According to r²SCAN, the inner-shell 3d electrons of Mo atoms in wolframite-type MoNiO4 in P2/c (reference: molybdenum, in space group 229) has a binding energy EB (E_VBM = 0) of 230.22 eV, a ΔBE of 2.32 eV, a core-level binding energy shift due to initial-state effects of 1.25 eV and a core-hole screening contribution to the binding energy shift of 1.07 eV.
According to r²SCAN, the O 1s core level of SrZrO3 in Pnma (reference: IrO2, in space group 136) has a binding energy EB (E_VBM = 0) of 527.44 eV, a ΔBE of -2.56 eV, a core-level binding energy shift due to initial-state effects of -4.09 eV and a core-hole screening contribution to the binding energy shift of 1.53 eV.
At the r²SCAN level, the N 1s core level of orthorhombic MgGeN2 in Pna21 (reference: TiN, in space group 225) shows a binding energy EB (E_VBM = 0) of 395.18 eV, a ΔBE of -1.99 eV, a core-level binding energy shift due to initial-state effects of -3.14 eV and a core-hole screening contribution to the binding energy shift of 1.16 eV.
At the HSE level, the inner-shell 3d5/2 electrons of Cd atoms in chalcopyrite CdGeP2 in I-42d shows a binding energy EB (E_VBM = 0) of 401.97 eV.
According to r²SCAN, the inner-shell 3d electrons of Te atoms in rock-salt BaTe in Fm-3m (reference: NiTe2, in space group 164) has a binding energy EB (E_VBM = 0) of 571.16 eV, a ΔBE of -1.46 eV, a core-level binding energy shift due to initial-state effects of -2.73 eV and a core-hole screening contribution to the binding energy shift of 1.27 eV.
According to HSE, the inner-shell 1s electrons of O atoms in cubic La3O6Y in Ia-3 has a binding energy EB (E_VBM = 0) of 525.96 eV.
According to HSE, the Sc 2p3/2 core level of Pt2Sc2O7 in Fd-3m has a binding energy EB (E_VBM = 0) of 398.93 eV.
According to HSE, the inner-shell 2p3/2 electrons of S atoms in monoclinic In6S7 in P2_1/m has a binding energy EB (E_VBM = 0) of 160.99 eV.
According to HSE, the inner-shell 3d5/2 electrons of In atoms in cubic AlIn7Sb8 in F-43m has a binding energy EB (E_VBM = 0) of 441.47 eV.
At the r²SCAN level, the P 2p core level of wurtzite GaP in P63mc (reference: CoP, in space group 62) shows a binding energy EB (E_VBM = 0) of 128.09 eV, a ΔBE of -1.41 eV, a core-level binding energy shift due to initial-state effects of -1.93 eV and a core-hole screening contribution to the binding energy shift of 0.51 eV.
At the r²SCAN level, the inner-shell 3d electrons of In atoms in defect chalcopyrite CdIn2Te4 (reference: indium, in space group 139) shows a binding energy EB (E_VBM = 0) of 444.16 eV, a ΔBE of 0.26 eV, a core-level binding energy shift due to initial-state effects of -0.35 eV and a core-hole screening contribution to the binding energy shift of 0.62 eV.
At the r²SCAN+U level, the inner-shell 1s electrons of O atoms in hexagonal InMnO3 in P6_3/mmc shows a binding energy EB (E_VBM = 0) of 529.24 eV.